{"compound": "ScFeSi", "space_group": "Pnma", "method": "r2SCAN meta-GGA", "theoretical band gap [eV]": 0.00}
{"compound": "kesterite Ag2ZnSiS4", "method": "HSE06 hybrid DFT", "complexity factor of the electrons in HSE06": 1, "electron mass in HSE06, in the lightest direction [mₑ]": 0.24, "electron mass in HSE06, in the heaviest direction [mₑ]": 0.25, "least vertical distance from the electrons' band to the next, near its edge, in HSE06 [eV]": 0.79, "assured complexity factor of the electrons in HSE06": 1, "assured density-of-states mass of the electrons in HSE06 [mₑ]": 0.23}
{"compound": "AgCdGaTe3", "space_group": "C2221", "method": "r²SCAN+rVV10", "shear modulus [GPa]": 16, "Young's modulus [GPa]": 43}
{"compound": "BiSc(BO3)2", "space_group": "R-3", "method": "r²SCAN+rVV10", "lattice thermal conductivity along a at 300 K by the Boltzmann equation in r2SCAN [W/(m K)]": 5.26, "lattice thermal conductivity along b at 300 K by the Boltzmann equation in r2SCAN [W/(m K)]": 5.26, "lattice thermal conductivity along c at 300 K by the Boltzmann equation in r2SCAN [W/(m K)]": 4.06, "free path beyond which half of the heat is carried at 300 K by the Boltzmann equation in r2SCAN [nm]": 16.6, "mean lattice thermal conductivity with one isotope of each element at 300 K by the Boltzmann equation in r2SCAN [W/(m K)]": 4.93, "share of the heat-carrying phonons' scattering that is by four-phonon collisions at 300 K by the Boltzmann equation in r2SCAN [%]": 7.4}
{"compound": "CdRh2O4", "space_group": "Fd-3m", "system": "temperature: 300", "method": "Boltzmann equation in PBEsol", "mean lattice thermal conductivity at 300 K by the Boltzmann equation in PBEsol [W/(m K)]": 22.04, "lattice thermal conductivity in its worst direction at 300 K by the Boltzmann equation in PBEsol [W/(m K)]": 22.04, "ratio of the best direction's lattice thermal conductivity to the worst's at 300 K by the Boltzmann equation in PBEsol": 1.00, "mean width of the phonons, as a share of their frequency, at 300 K by the Boltzmann equation in PBEsol [%]": 0.51, "share of the lattice thermal conductivity that is tunnelling between modes at 300 K by the Boltzmann equation in PBEsol [%]": 1.78}
{"compound": "HfOS", "space_group": "P213", "method": "r²SCANh", "theoretical band gap [eV]": 3.97}
{"compound": "InAlP2", "space_group": "P-4m2", "method": "TASK", "theoretical excess of the least direct gap over the band gap in TASK [eV]": 0.44}
{"compound": "Si2BP", "space_group": "I-42d", "system": "(112) surface", "method": "r2SCAN meta-GGA", "surface energy [J/m²]": 1.66}